DFT results

[SevenNet-l3i5 (machine-learned potential)] hexagonal close-packed Ru, neutral interstitial H atom (H_{i}), 36-atom cell, from the pure elements: ΔEf = 1.08 eV
[LDA] NaZnAsO4 (100) in #82, 5.1 Å film: E_vac − E_CBM = 3.09 eV
[GGA-PBEsol] TbGa6 in #125, substitutional Al impurity at the Ga site (Al_{Ga}) (5-fold site), 1 in 24: DOS within ~0.4 eV of EF = 1.087 states/eV per atom, spin polarization near EF = -80.39 %, net magnetic moment of the simulation cell (spin only) = 23.54 μB, largest atomic spin magnetic moment = 5.856 μB
[HSE06] MgCdO2 in Pmmn: atomic volume = 11.2 Å^3/atom
[TM] NiCu3O6 in #65, substitutional Cl impurity at the O site (Cl_{O}) (4-fold site), 1 in 18: DOS within ~0.4 eV of EF = 0.470 states/eV per atom, spin polarization near EF = -13.58 %, net magnetic moment of the simulation cell (spin only) = 9.437 μB, largest atomic spin magnetic moment = 0.837 μB
[r²SCAN] Ba2ScRuO6 in Fm-3m (remark: not the ground state): theoretical widest gap in the density of states around EF = 0.655 eV, theoretical energy gap between occupied and unoccupied states = 0.655 eV
[LDA] Ti4Mo3 in #12: DOS within ~0.2 eV of EF = 1.336 states/eV per atom
[HSE06] LaYAl2 in #123: theoretical band gap Eg = 0.00 eV
[HSE06] Ru2AlSi (110) in #123, 6.2 Å film (remark: doubtful): DOS within ~0.2 eV of EF = 0.273 states/eV per atom
[HSE06] AgCd2AlSe4 in I-42m, (100) surface, 15.0 Å film: theoretical lowest direct band-gap energy E_dir = 1.859 eV
[TM] FeSi-type OsSi: E_onset (α = 10 μm⁻¹) = 0.947 eV, reflectance at 589 nm = 47.50 %, n at 589 nm = 4.583, k at 589 nm = 1.935, n at 193 nm = 3.218, k at 193 nm = 2.406
[HSE06] TaIr5 (100) in #65, 5.8 Å film (remark: doubtful: it includes the strain energy of another functional's geometry): surface energy = 3.66 J m-2